First-principles data

[HISS] ordered AuBr1.5Cl0.5 (Pm), at 2 GPa (remark: doubtful: the run may have ended in a false, metastable or unconverged electronic or spin state): theoretical band gap = 0.00 eV
[DD-PBE0] ZnLi2GeS4 (I-42m), on the lattice of Li2ZnGeSe4: theoretical band gap = 3.25 eV [lab value: unstrained ZnLi2GeS4 (β, monoclinic, Pc): band gap 3.49 eV]